DFT results

r²SCAN run on potassium hexabromoosmate(IV) (K2OsBr6) in Fm-3m, No. 225, point defect H_i^{0}, 36-atom supercell, referenced to the pure elements (remark: doubtful: the cell's symmetry or starting geometry may have kept it from a lower structure) finished: formation energy = 2.22 eV
PET-OMat-S (machine-learned potential) run on Li2InAlSe4 in I-42m, neutral In-on-Al antisite, 40-atom cell, from the pure elements finished: formation energy = 0.88 eV
PBEsol run on Cd7S6Se in R3m, No. 160, point defect V_S^{0} (site 4 of 6), 42-atom supercell, referenced to the pure elements finished: formation energy = 2.75 eV
rev-vdW-DF2 run on BaCu2Al3 in Cmcm, No. 63, point defect V_Ba^{0}, 24-atom supercell, referenced to the pure elements (remark: doubtful: it includes the strain energy of another functional's geometry) finished: formation energy = 2.08 eV